Calculated properties

Crystal & Symmetry & System & Method & Remark & Result \\
\hline
NbRhCo$_{2}$ & #123 & - & HSE06 hybrid DFT & - & E$_{form}$ 0.00 eV atom⁻¹ \\
BaSrHgSb$_{2}$ & #36 & - & MACE-MPA-0 (machine-learned potential) & - & wavenumber of the lowest-lying optical phonon at the Brillouin zone centre (negative if imaginary) 29.87 cm-1 \\
Pb$_{2}$SnS$_{3}$ & #71 & +0.5% biaxial strain parallel to (010) & HSE12s & - & calculated direct gap E$_{g}$,dir 0.302 eV; energy difference ΔE with respect to the unstrained lattice 0.609 meV/atom; average in-plane stress (σ$_{xx}$ + σ$_{yy}$)/2 (tensile > 0) 0.743 GPa \\
SrZrRh$_{2}$ & #123 & - & DFT (PBEsol) & - & N(E) within ~0.2 eV of E$_{F}$ 0.436 states/eV per atom; average v$_{F}$ 4.728 10⁵ m/s; shear modulus (VRH average) 39.22 GPa; aggregate Young's modulus Y (VRH) 104.3 GPa; C11 169.3 GPa; C12 76.84 GPa \\
Nb$_{6}$CN$_{5}$ & #164 & - & PET-OMat-S (machine-learned potential) & - & bulk elastic modulus 278 GPa \\
PtPbSeTe & #31 & - & rVV10 & - & E$_{form}$ -0.24 eV atom⁻¹ \\
Zr$_{3}$TaC$_{2}$N$_{2}$ & #166 & +3% biaxial strain parallel to (0001) & HSE06 hybrid DFT & - & calculated E$_{g}$ 0.00 eV \\
Cd$_{4}$ZnSTe$_{4}$ & #160 & - & HSE06 hybrid DFT & - & wavenumber of the lowest-lying optical phonon at the Brillouin zone centre (negative if imaginary) 23.20 cm-1 \\
BaHfN$_{2}$ & #129 & - & PBEsol on HSE06 bands + SOC & - & direction-averaged μ$_{e}$ at 300 K 76.69 cm²/Vs; ab-plane electron mobility μ$_{e}$ at T = 300 K 115.0 cm²/Vs; 300 K electron mobility along the crystallographic c-axis 0.131 cm²/Vs; direction-averaged hole drift mobility at 300 K 45.48 cm²/Vs; mobility of holes parallel to the basal plane at T = 300 K 60.85 cm²/Vs; mobility of holes in the c direction at 300 K 14.74 cm²/Vs \\
Sn$_{2}$Ge$_{2}$Te$_{3}$Se$_{5}$ & #1 & - & PET-MAD-S 1.6 (machine-learned potential) & - & E$_{form}$ -0.25 eV atom⁻¹ \\
Li$_{2}$Ba$_{2}$ZrSeS$_{4}$ & #12 & - & optB88-vdW & doubtful: it includes the strain energy of another functional's geometry & E$_{form}$ -1.93 eV atom⁻¹ \\
Ti$_{2}$Pt$_{2}$GeSi & #115 & - & r2SCAN meta-GGA & doubtful & conduction-band effective mass 0.58 m_0 \\